Calculated properties

At the DFT-LDA level, NbS2F2 (space group P-1, No. 2) (under an applied pressure of 2 GPa) shows a theoretical smallest direct gap of 1.558 eV. At the HSE06 hybrid DFT level, AgTe2S (space group Cm, No. 8) shows a formation energy per atom of 0.1 eV/atom. At the HSE06 hybrid DFT level, Ba3Mg2Cu2As4 (space group P-3m1, No. 164) shows a formation energy per atom of -1.0 eV/atom. At the rVV10 level, CuC2N3 (space group Cmcm, No. 63) shows a theoretical smallest direct gap of 2.280 eV.